Within r2SCAN+rVV10, tetragonal BaSe₂S (P4̄2₁m, no. 113) is found to have an isochoric specific heat at 298 K of 0.289 J/(g K).
Within r2SCAN+rVV10, SrYAuTe3 (P21/m) is found to have an isochoric specific heat at 298 K of 0.194 J/(g K).
Within DFT (r2SCAN), GaN is found to have an isochoric specific heat at 298 K of 0.417 J/(g K).
Zn5Al2S8 (I-4m2) was studied in DFT (r2SCAN), where its isochoric specific heat at 298 K equals 0.516 J/(g K).
Within DFT (r2SCAN), monoclinic ThTi₂O₆ (C2/c, no. 15) is found to have an isochoric specific heat at 298 K of 0.402 J/(g K).
Within r2SCAN+U, rhombohedral MnTe₆O₁₃ (R3̄, no. 148) is found to have an isochoric specific heat at 298 K of 0.385 J/(g K).
Within DFT (r2SCAN), Zn2SnGeN4 (I-4) is found to have an isochoric specific heat at 298 K of 0.386 J/(g K).
trigonal Li₂CeP₂ (P3̄m1, no. 164) was studied in DFT (r2SCAN), where its isochoric specific heat at 298 K equals 0.509 J/(g K).